Computed values

[HSE06 hybrid DFT] rhombohedral BiZn2ScO6 (R3, rhombohedral), Au substituting for Zn (site 2 of 2), 1 in 8 (remark: doubtful): theoretical widest DOS gap near the Fermi level E_F = 1.432 eV
[HSE06 hybrid DFT] monoclinic Sr2SiCN4 (C2/m, monoclinic): theoretical widest DOS gap near the Fermi level E_F = 2.519 eV, theoretical HOMO-LUMO gap = 2.519 eV